DD-PBE0 on HSE06 geometries gives the Ni_Hf defect in m-HfO2 (charge -1, spin 1/2, about C1 symmetry, nucleus: Ni with 6 O at 1.86 to 2.22 Å, part of the defect and with the most spin) (remark: transition-metal guests' couplings missed their lab check; the ground state is unsure; much of the isotropic part may be the PAW potential's error; the orbital term is left out, and may be large) an isotropic ⁶¹Ni hyperfine interaction of 47.2 MHz.
PBEsol on HSE06 geometries gives the Ni_In defect in cubic In2O3 (charge -1, spin 1, on the In site with 6 O at a mean 2.18 Å, about S6 symmetry, nucleus: Ni with 6 O at 2.15 Å, part of the defect and with the most spin) (remark: transition-metal guests' couplings missed their lab check; much of the isotropic part may be the PAW potential's error; the orbital term is left out, and may be large) an isotropic ⁶¹Ni hyperfine interaction of 68.8 MHz.